First-principles data

DFT (r2SCAN) run on NaBaZr₂F₁₁ in #88 finished: computed band gap = 6.67 eV
r2SCAN+rVV10 run on Ca₂InBi₃ in #15 finished: mean Bader basin volume (Ca) = 15.3 Å³, mean Bader basin volume (In) = 29.2 Å³, mean Bader basin volume (Bi) = 40.0 Å³
r2SCAN+U+rVV10 run on Mn3F8·12H2O in P-1 finished: elastic constant (C45) = -1.4 GPa, elastic constant (C46) = 0.8 GPa, elastic constant (C56) = 0.7 GPa
DFT (r2SCAN) run on Ti₄PTe₅ in #12 finished: mean Bader basin volume (Ti) = 10.9 Å³, mean Bader basin volume (P) = 23.4 Å³, mean Bader basin volume (Te) = 34.1 Å³
r2SCAN+U shifted to the HSE06 gap run on Li₃Fe₃O₈ in #12 finished: refractive index at 589 nm (nearly perpendicular to the ab plane) = 2.67, refractive index at 589 nm (at 4° from a) = 3.39, refractive index at 589 nm (along b) = 3.44
r2SCAN+rVV10 run on Fr₂LiTlBr₆ in #225 finished: mean Bader charge (Fr) = 0.86 e, mean Bader charge (Li) = 0.91 e, mean Bader charge (Tl) = 1.18 e, mean Bader charge (Br) = -0.64 e
DFT (r2SCAN) run on IrPdPt₃ in #2 finished: mean Bader basin volume (Ir) = 14.8 Å³, mean Bader basin volume (Pd) = 13.7 Å³, mean Bader basin volume (Pt) = 15.4 Å³
DFT (r2SCAN) run on Ca₂NiPt₂ in #71 finished: plasma frequency = 3.42 eV, rms Fermi velocity = 4.72 ×10⁵ m/s, resistivity times mean free path = 21.4 ×10⁻¹⁶ Ω m², lowest plasma frequency = 2.68 eV, highest plasma frequency = 3.79 eV, resistivity times mean free path along best axis = 17.6 ×10⁻¹⁶ Ω m²
DFT (r2SCAN) run on Ca₂Ga in #189 finished: interband ε2 (0.5 eV) = 23, interband ε2 (0.75 eV) = 24, interband ε2 (1 eV) = 34, interband ε2 (1.25 eV) = 35, interband ε2 (1.5 eV) = 27, interband ε2 (2 eV) = 10
r2SCAN+U run on NaCeCu₂Cl₈ in #2 finished: band centre from the valence band top (filled shells, Cl 3p) = -2.79 eV
r2SCAN+rVV10 run on BiIrBr6 in C2 finished: mean Bader basin volume (Bi) = 22.2 Å³, mean Bader basin volume (Ir) = 16.5 Å³, mean Bader basin volume (Br) = 34.7 Å³
r2SCAN+rVV10 run on SrLaCuSeS₂ in #63 finished: distance to the next valence band = 0.00 eV
DFT (r2SCAN) run on K₃LuF₆ in #12 finished: field gradient Vzz (Lu) = -3.11 ×10²¹ V/m², field gradient's asymmetry (Lu) = 0.72, quadrupole coupling size (Lu) = 263 MHz, highest NQR line (Lu) = 53.2 MHz
r2SCAN+rVV10 run on NpCmPo₆ in #38 finished: sizes of spin moments (with spin-orbit coupling, Np) = 3.76 μB, sizes of spin moments (with spin-orbit coupling, Cm) = 6.78 μB, net spin moment (with spin-orbit coupling) = 3.78 μB per formula unit
r2SCAN+rVV10 run on K₂CaCu₂Br₆ in #12 finished: mean Bader basin volume (K) = 23.6 Å³, mean Bader basin volume (Ca) = 13.6 Å³, mean Bader basin volume (Cu) = 16.4 Å³, mean Bader basin volume (Br) = 40.0 Å³
DFT (r2SCAN) run on Ti₄AlSiN₂ in #187 finished: elastic constant (C11) = 322 GPa, elastic constant (C12) = 83.0 GPa, elastic constant (C13) = 115 GPa, elastic constant (C33) = 337 GPa, elastic constant (C44) = 149 GPa
DFT (r2SCAN) run on HfZr₃Pb₂C₂ in #156 finished: computed band gap = 0.00 eV
DFT (r2SCAN) run on Cs3PdPb4 in Pmmn finished: volume = 44.9 Å³/atom
DFT (r2SCAN) run on Mg₄Au₃ in #166 (remark: metallic, and in good metals electrons carry most of the heat) finished: bulk over shear modulus = 2.04, longitudinal sound speed = 3.79 km/s, transverse sound speed = 2.07 km/s, mean sound speed = 2.31 km/s, Debye temperature = 257 K, minimum lattice thermal conductivity = 0.62 W/(m K)
DFT (r2SCAN) run on ZnHfO3 in R-3c finished: electron mass (in the ab plane) = 0.37 m_e, electron mass (along c) = 0.57 m_e
r2SCAN+rVV10 shifted to the HSE06 gap run on RbNaAg₂Cl₄ in #23 finished: refractive index at 589 nm (along a) = 1.86, refractive index at 589 nm (along b) = 1.85, refractive index at 589 nm (along c) = 1.78
r2SCAN+rVV10 run on HfNb2Se6 in C2/m finished: field gradient Vzz (Hf) = -11.2 ×10²¹ V/m², field gradient's asymmetry (Hf) = 0.91, quadrupole coupling size (Hf) = 912 MHz, highest NQR line (Hf) = 178 MHz, field gradient Vzz (Nb) = -6.68 ×10²¹ V/m², field gradient's asymmetry (Nb) = 0.61
DFT (r2SCAN) run on Ba2BiTeO6 in Fm-3m finished: electrons per atom (filled shells, Te 5s) = 1.2, band centre from the Fermi level (filled shells, Te 5s) = -9.76 eV, electrons per atom (filled shells, Te 5p) = 1.5, band centre from the Fermi level (filled shells, Te 5p) = -7.29 eV, electrons per atom (filled shells, O 2p) = 5.0, band centre from the Fermi level (filled shells, O 2p) = -4.50 eV
r2SCAN+rVV10 run on RbNaInI₃ in #11 finished: mean Bader charge (Rb) = 0.83 e, mean Bader charge (Na) = 0.86 e, mean Bader charge (In) = 0.53 e, mean Bader charge (I) = -0.74 e
r2SCAN+rVV10 shifted to the HSE06 gap run on K₂Er₂PaS₆ in #12 (remark: 4f levels left out) finished: computed onset above band gap = 0.04 eV, onset of direct absorption at 10 per μm = 4.73 eV, direct absorption at 589 nm = 4.3 per μm, efficiency of an ideal solar cell 0.5 μm thick by direct absorption = 18.5 %
DFT (r2SCAN) run on Nb₈Al in #69 finished: permittivity at 633 nm (ε1) = -12, permittivity at 633 nm (ε2) = 22
DFT (r2SCAN) run on orthorhombic LaTaO₄ finished: distance to the next valence band = 0.00 eV
DFT (r2SCAN) run on Cs₂TlGa₃F₁₂ in #166 finished: field gradient Vzz (Ga) = -9.44 ×10²¹ V/m², field gradient's asymmetry (Ga) = 0.03, quadrupole coupling size (Ga) = 39.0 MHz, highest NQR line (Ga) = 19.5 MHz
DFT (r2SCAN) run on TbHoCF₂ in #156 finished: electron effective mass = 0.55 m_e
DFT (r2SCAN) run on YbCo₆Ge₆ in #191 (remark: With all its spins parallel, the crystal lies 7.1 meV per spin above this order in r2SCAN, which is far less than in the model. So its spins don't follow the model, and none of these values can be relied on) finished: mean spins with what they induce (Co) = 0.90 μB
r2SCAN with spin–orbit coupling run on GaPO₄ in #9 finished: valence spin splitting = 5 meV, conduction spin splitting = 0.00 meV
DFT (r2SCAN) run on Ti8MoSb2 in Immm finished: quadrupole coupling size (Sb) = 55.1 MHz, highest NQR line (Sb) = 15.3 MHz